Calculations on orthorhombic Ag3PtLa4 [Pmm2] with r2SCAN (remark: elastically unstable) yield an elastic tensor component C11 of 68.5 GPa, an elastic tensor component C12 of 42.6 GPa, an elastic tensor component C13 of 50.4 GPa, an elastic tensor component C22 of 79.0 GPa, an elastic tensor component C23 of 53.6 GPa and an elastic tensor component C33 of 81.1 GPa.
Calculations on tetragonal In2PoSe2 [I41md] with r2SCAN+rVV10 yield an electron occupation of the 5s subshell per indium atom of 1.1, an indium 5s band centre (filled states only, valence band top at zero) of -5.56 eV, an electron occupation of the 5p subshell per indium atom of 1.6, an electron occupation of the 6p subshell per polonium atom of 4.2, a polonium 6p band centre (filled states only, valence band top at zero) of -1.31 eV and an electron occupation of the 4p subshell per selenium atom of 4.5.
With r2SCAN, we obtain for hexagonal InPt2La [P63/mmc] a computed bandgap of 0.00 eV.
Calculations on rhombohedral CoNiLa2O6 [R-3] with r2SCAN+U yield a valence band effective density of states N_v at room temperature of 6.4e+19 cm⁻³, an energy offset ΔE to the next same-spin valence band of 0.03 eV and a depth of the opposite-spin valence-band top below the VBM of 0.58 eV.